DFT results

- MgAg2Zn (Fm-3m), (110) surface: RPBE (remark: relaxed again to a volume 8% larger than its try's) adsorption energy of H by RPBE 0.21 eV, adsorption energy of CH3 by RPBE 1.32 eV, adsorption energy of H less that of CH3 by RPBE -1.12 eV
- monoclinic Pd₆B (001) surface (#15): RPBE adsorption energy of H by RPBE -0.33 eV, adsorption energy of OH by RPBE 0.86 eV, adsorption energy of H less that of OH by RPBE -1.19 eV
- Nb₂AlC MAX phase (0001) surface, slab: large: RPBE adsorption energy of H by RPBE -1.061 eV
- cubic Ti₃NbN₄ (100) surface (#221): RPBE adsorption energy of H by RPBE 0.02 eV
- orthorhombic SrCoO₂ (110) surface (#63): RPBE adsorption energy of H by RPBE 0.15 eV, adsorption energy of O by RPBE 1.18 eV, adsorption energy of H less that of O by RPBE -1.03 eV
- rhombohedral Mg₄Au₃In (101̄0) surface (#166), slab: large: RPBE adsorption energy of H by RPBE 0.08 eV
- rhombohedral CaSn₃Te₄ (011̄11) surface (#166): RPBE adsorption energy of H by RPBE 1.08 eV
- orthorhombic Zr₄GaN₂ (130) surface (#63): RPBE adsorption energy of H by RPBE -1.25 eV
- L21 Cu₂ZrAl (110) surface: RPBE adsorption energy of H by RPBE -0.851 eV, adsorption energy of CO by RPBE -1.87 eV, adsorption energy of H less that of CO by RPBE 1.02 eV
- tetragonal MnGe₂ (101) surface (#140): RPBE adsorption energy of H by RPBE 0.20 eV, adsorption energy of OH by RPBE 0.03 eV, adsorption energy of H less that of OH by RPBE 0.16 eV
- tetragonal NdNi₂Sn₂ (#129): RPBE adsorption energy of H by RPBE -0.709 eV
- hexagonal Zr₅CuSb₃ (101̄0) surface (#193): RPBE adsorption energy of H by RPBE -0.94 eV
- CeIn2Bi (P4/mmm), (111) surface: RPBE adsorption energy of H by RPBE 0.20 eV, adsorption energy of OH by RPBE -1.03 eV, adsorption energy of H less that of OH by RPBE 1.24 eV
- tetragonal iron hemiboride (211) surface: RPBE adsorption energy of H by RPBE -0.581 eV
- face-centered cubic elemental rhodium (111) surface: RPBE adsorption energy of H by RPBE -0.399 eV
- Li5Ga4 (P-3m1), (0001) surface: RPBE adsorption energy of H by RPBE 0.05 eV, adsorption energy of OH by RPBE -1.47 eV, adsorption energy of H less that of OH by RPBE 1.52 eV